Task: estimate the rev-vdW-DF2 on r2SCAN+rVV10 geometries result for one Li atom on free-standing monolayer h-BN with a single B vacancy, at 2% biaxial tension (remark: not checked against measurements; leaving the opening costs more).
Answer: penetration barrier through the sheet from the landing site 1.33 eV

Task: estimate the rev-vdW-DF2 result for Ni in place of one Si atom in the top plane of the Si-terminated Mo3Si(110) surface (remark: this method missed its lab check on pure metals).
Answer: formation energy of substitutional Ni with respect to elemental solid Si and ferromagnetic bulk Ni 1.86 eV and segregation energy ΔE<sub>seg</sub> referenced to a like site 3.2 Å beneath the surface (negative values favour this site) 0.84 eV

Q: What does HSE06 give for wurtzite-type AlN with calcium substituted on 16.7% and silicon on 16.7% of the cation sites (stress-free, one quasi-random Al32Ca8Si8N48 cell, single domain) (remark: the same calculation in r2SCAN+rVV10 missed its lab check)?
A: The piezoelectric tensor component d<sub>31</sub> is -2.4 pm/V and the piezoelectric tensor component d<sub>15</sub> is -3.8 pm/V.

Q: What does r2SCAN+rVV10 with PBEsol's Born charges and ε∞ give for rutile TiO2 with 1 Sc for Ti and 1 interstitial H in 16 formula units (lowest arrangement found, stress-free, space group P1, the ideal rutile cell's axes a ≤ b, single domain at 0 K and fixed strain) (remark: this method missed its lab check; the rutile cell can't hold a distortion that may lower it; functionals disagree on how polar it is; the cell is polar, so this may be a frozen ferroelectric's response; undoped rutile TiO2 comes out much too soft)?
A: The average total (electronic + ionic) dielectric constant is 208, the static k-value in the a direction is 143, the static permittivity in the b direction is 164 and the static relative permittivity along the c axis is 319.